We ran DFT (LDA) on a monoclinic beryllium diphosphide(001) slab (P2$_{1}$/c) (10.3 Å thick film) and found that its E$_{vac}$ − E$_{CBM}$ is 5.03 eV.
When an orthorhombic MgCd$_{2}$SSe$_{2}$(010) slab (Imm2) (12.6 Å thick film) is calculated with DFT-PBEsol, the E$_{vac}$ − E$_{CBM}$ is 4.38 eV.
When a tetragonal CaAl$_{2}$Se$_{4}$(100) slab (I422) (11.2 Å thick film) is calculated with mTASK, the E$_{vac}$ − E$_{CBM}$ is 1.81 eV.
When a freestanding sheet of BiSbSe$_{3}$ is calculated with PBEsol+D3, the E$_{vac}$ − E$_{CBM}$ is 4.91 eV.
We ran DFT-HSE06 on the (110) surface of Ag2SiAs2 (I-42d) (14.4 Å film) and found that its E$_{vac}$ − E$_{CBM}$ is 3.82 eV.
We ran DFT-HSE06 on the (100) surface of Sc6AlN7 (C2/m) (9.8 Å film) and found that its E$_{vac}$ − E$_{CBM}$ is 2.27 eV.
We ran HISS on a trigonal HgZn$_{3}$Se$_{4}$(11$\bar{2}$0) slab (P3m1) (6.1 Å thick film) and found that its E$_{vac}$ − E$_{CBM}$ is 3.62 eV.
We ran DFT-HSE06 on a trigonal Pb$_{2}$SnS$_{2}$Te(10$\bar{1}$0) slab (P$\bar{3}$m1) (11.1 Å thick film) (remark: doubtful: the cell's symmetry or starting geometry may have kept it from a lower structure) and found that its E$_{vac}$ − E$_{CBM}$ is 3.80 eV.
We ran DFT-PBEsol on a trigonal CaMgCu$_{2}$P$_{2}$(11$\bar{2}$0) slab (P$\bar{3}$m1) (7.9 Å thick film) and found that its E$_{vac}$ − E$_{CBM}$ is 3.31 eV.
When a tetragonal In$_{2}$Ga$_{2}$AlAs$_{5}$(100) slab (I$\bar{4}$m2) (6.2 Å thick film) is calculated with HSE12s+SOC, the E$_{vac}$ − E$_{CBM}$ is 4.65 eV.
We ran DFT-HSE06 on a hexagonal BaCuBi(11$\bar{2}$0) slab (P$\bar{6}$m2) (9.3 Å thick film) and found that its E$_{vac}$ − E$_{CBM}$ is 2.63 eV.
When a monoclinic CdPbAsP(010) slab (Cc) (12.9 Å thick film) is calculated with r²SCAN+rVV10, the E$_{vac}$ − E$_{CBM}$ is 4.74 eV.
When a tetragonal RbMgBi(100) slab (P4/nmm) (4.9 Å thick film) is calculated with DFT-PBEsol, the E$_{vac}$ − E$_{CBM}$ is 2.15 eV.
We ran mBEEF on a thin film exposing the (111) face of Fr$_{2}$PtI$_{6}$ (approximately 13 Å thick, indexed in the ordered unit cell, with Rb on the outermost Fr sites) and found that its E$_{vac}$ − E$_{CBM}$ is 4.85 eV.
When an orthorhombic diyttrium tritelluride(001) slab (Fddd) (19.3 Å thick film) is calculated with vdW-DF3-opt2, the E$_{vac}$ − E$_{CBM}$ is 4.33 eV.
When a freestanding sheet of monoclinic InAlCl$_{6}$ (C2) (3L) is calculated with HSE06+D3, the E$_{vac}$ − E$_{CBM}$ is 3.55 eV.